First-principles data

Formula	Symmetry	Case	lab value	Functional	Remark	Result
Li2 S2 Sr1	P-3m1	-	-	DFT-HSE06	-	calculated VBM–CBM gap 4.22 eV
In2 La1 N5 Sc2	Imm2	-	-	DFT-HSE06	-	calculated Eg^dir 1.804 eV
Hf2N2Se	P-3m1	-	-	DFT-PBEsol	-	E_form -1.79 eV/atom
rutile TiO2	P4_2/mnm	+1.8% [110]/[001] shear strain	unstrained TiO2 (rutile, P42/mnm): band gap 3.0 eV	LC-ωPBE	-	calculated VBM–CBM gap 8.77 eV
Be1 S2 Se1 Te1 Zn3	Pmm2	-	-	vdW-DF3-opt2	-	energy of mixing ΔE_mix (reference states: BeZn3SeTe3 and BeZn3SeS3, both in space group Pmm2) 34.11 meV per atom
In5PSb4	R3m	+3% biaxial strain in the (0001) plane, other dimensions held	-	DFT-PBEsol	without LO-TO splitting	ω_max(Γ) 276 cm^-1
Al2 Ti1	Cmcm	-	-	TM	doubtful: it includes the strain energy of another functional's geometry	E_form -0.36 eV/atom
Rh1 Ru1 Ta1	P6_3/mmc	-	-	MS-PBEl	-	density of states within about 0.2 eV of the Fermi energy 0.449 states/eV per atom
Ca1 N1 Zn1	P4_2/mmc	-	-	SevenNet-l3i5 (machine-learned potential)	-	mean atomic volume 16.3 Å3/atom
Ag2 Au3	C2/m	+1.2% equibiaxial strain in (001)	-	SevenNet-l3i5 (machine-learned potential)	-	lowest ω_opt(Γ) (< 0 if imaginary) 57.58 cm^-1
Cu1 Mn2 Pd3	P4/mmm	-	-	HSEsol	doubtful: it relaxed to a cell whose proportions differ from the given one's by over 8%	magnetic moment per atom 0.00 μB/atom
LuHfSbO6	P312	-	-	r²SCAN+D3(BJ)-ATM	doubtful	orientationally averaged effective hole mass (harmonic average) 1.537 m_e